Simulation summary

1. Ga2SeTe in P3m1: PBE+D3(BJ) lattice parameter a 3.935 Å, c-axis length 16.15 Å, ρ_calc 5.308 g/cm3, average nearest-neighbor distance 2.512 Å, mean interlayer distance 8.073 Å
2. Na2Au intermetallic in I4/mcm, cadmium incorporated on the sodium sublattice, 1 out of 16: LDA lattice parameter a 7.079 Å, c-axis length 5.451 Å, ⟨dNN⟩ (dopant site, 15-fold coordination) 3.360 Å, per-atom volume change ΔV/V0 -1.723 %
3. Ni3Si in Pm-3m: PBE lattice parameter a 3.505 Å [measured: a = 3.504 Å (Cu3Au type)]
4. scandium indium nitride Sc4InN5 in C2/m, oxygen incorporated on the nitrogen sublattice (next to 1 In and 5 Sc), 1 out of 15: PBE lattice parameter a 10.65 Å, lattice parameter b 3.223 Å, c-axis length 7.881 Å, ⟨dNN⟩ (dopant site, 6-fold coordination) 2.328 Å, per-atom volume change ΔV/V0 -0.146 %
5. TaCo2 intermetallic in Fd-3m: PBEsol lattice parameter a 6.638 Å [measured: a = 6.72 Å (β, C15 Cu2Mg type, high-temperature phase)]
6. gallium aluminum antimonide GaAlSb2 in P3m1, germanium incorporated on the antimony sublattice (site 5 of 6), 1 out of 18: PBEsol lattice parameter a 4.304 Å, c-axis length 21.38 Å, ⟨dNN⟩ (dopant site, 4-fold coordination) 2.465 Å, per-atom volume change ΔV/V0 -1.216 %
7. tungsten molybdenum oxide W3MoO12 in Amm2: PBE lattice parameter a 5.329 Å, lattice parameter b 10.66 Å, c-axis length 8.101 Å
8. platinum palladium nickel silicide PtPd2Ni3Si3 in Amm2: PBEsol lattice parameter a 3.482 Å, lattice parameter b 10.49 Å, c-axis length 6.092 Å